compound	symmetry	theory	result
C14H12F12I2N2	P-1	r²SCAN+rVV10	C 2p electron count per atom (filled states) 2.4; carbon 2p band centre (filled states only, valence band top at zero) -5.08 eV; H 1s electron count per atom (filled states) 0.7; hydrogen 1s band centre (filled states only, valence band top at zero) -4.31 eV; N 2p electron count per atom (filled states) 3.5; nitrogen 2p band centre (filled states only, valence band top at zero) -2.51 eV
Hf-Ru-Zn compound Hf2RuZn	P4/mmm	r²SCAN	Hf 5d electron count per atom (filled states) 3.2; occupied Hf 5d band center relative to the Fermi level -2.47 eV; Ru 4d electron count per atom (filled states) 7.3; occupied Ru 4d band center relative to the Fermi level -2.73 eV; Zn 3d electron count per atom (filled states) 9.9; occupied Zn 3d band center relative to the Fermi level -7.57 eV
Er-Ni-In compound Er5Ni2In4	Pbam	r²SCAN	Er 5d electron count per atom (filled states) 2.2; occupied Er 5d band center relative to the Fermi level -2.16 eV; Ni 3d electron count per atom (filled states) 8.9; occupied Ni 3d band center relative to the Fermi level -1.98 eV; In 5s electron count per atom (filled states) 1.1; occupied In 5s band center relative to the Fermi level -5.97 eV
Ni4Sb3As	P-6m2	r²SCAN	As 4s electron count per atom (filled states) 1.8; occupied As 4s band center relative to the Fermi level -11.46 eV; As 4p electron count per atom (filled states) 3.7; occupied As 4p band center relative to the Fermi level -4.05 eV
Hf-Zr-Ir compound Hf3ZrIr12	P4/mmm	r²SCAN	Hf 5d electron count per atom (filled states) 3.1; occupied Hf 5d band center relative to the Fermi level -3.30 eV; Zr 4d electron count per atom (filled states) 3.1; occupied Zr 4d band center relative to the Fermi level -3.19 eV; Ir 5d electron count per atom (filled states) 7.9; occupied Ir 5d band center relative to the Fermi level -3.03 eV
strontium bismuth oxide Sr2Bi2O5	Pnma	r²SCAN	Bi 6s electron count per atom (filled states) 1.5; bismuth 6s band centre (filled states only, valence band top at zero) -8.21 eV; Bi 6p electron count per atom (filled states) 1.6; bismuth 6p band centre (filled states only, valence band top at zero) -2.95 eV; O 2p electron count per atom (filled states) 5.1; oxygen 2p band centre (filled states only, valence band top at zero) -1.73 eV
cadmium plutonium fluoride CdPuF5	C2/c	r²SCAN+U	Cd 4d electron count per atom (filled states) 9.9; cadmium 4d band centre (filled states only, valence band top at zero) -8.05 eV; Pu 6d electron count per atom (filled states) 0.9; plutonium 6d band centre (filled states only, valence band top at zero) -5.61 eV; Pu 5f electron count per atom (filled states) 5.2; plutonium 5f band centre (filled states only, valence band top at zero) -0.41 eV
Hf2Co7	Fmmm	r²SCAN	Hf 5d electron count per atom (filled states) 3.3; occupied Hf 5d band center relative to the Fermi level -2.84 eV; Co 3d electron count per atom (filled states) 7.8; occupied Co 3d band center relative to the Fermi level -2.71 eV
thorium platinum phosphide Th2PtP2	P6_3/mmc	r²SCAN	Th 6d electron count per atom (filled states) 2.8; occupied Th 6d band center relative to the Fermi level -3.08 eV; Th 5f electron count per atom (filled states) 0.5; occupied Th 5f band center relative to the Fermi level -2.40 eV; Pt 5d electron count per atom (filled states) 8.8; occupied Pt 5d band center relative to the Fermi level -4.40 eV
aluminum chromium tantalum oxide AlCrTaO6	P4_2nm	r²SCAN+U	O 2p electron count per atom (filled states) 5.0; oxygen 2p band centre (filled states only, valence band top at zero) -3.23 eV
francium thallium gallium chloride Fr2TlGaCl6	Fm-3m	r²SCAN+rVV10	Cl 3p electron count per atom (filled states) 5.5; chlorine 3p band centre (filled states only, valence band top at zero) -2.00 eV
Ti-Sn-Bi compound Ti6SnBi	Pm-3	r²SCAN	Bi 6s electron count per atom (filled states) 1.6; occupied Bi 6s band center relative to the Fermi level -12.18 eV; Bi 6p electron count per atom (filled states) 3.8; occupied Bi 6p band center relative to the Fermi level -3.99 eV